{"compound": "Pt12GaSn3", "space_group": "P4/mmm", "system": "Au-for-Pt substitution (AuPt) (site 2 of 5), 1 out of 24", "method": "rev-vdW-DF2", "remark": "doubtful: it includes the strain energy of another functional's geometry", "substitution energy [eV]": 0.59}
{"compound": "VRh2", "space_group": "Fmmm", "method": "PET-MAD-S 1.6 (machine-learned potential)", "volume [Å³ per atom]": 13.6}
{"compound": "FeIr2Pt", "space_group": "I-4m2", "method": "DFT-HSE06", "magnetic moment [μB per atom]": 0.99}
{"compound": "Sr2CoCuP2", "space_group": "P-6m2", "method": "DFT-HSE06", "remark": "doubtful: the run may have ended in a false, metastable or unconverged electronic or spin state", "magnetic moment [μB per atom]": 0.31}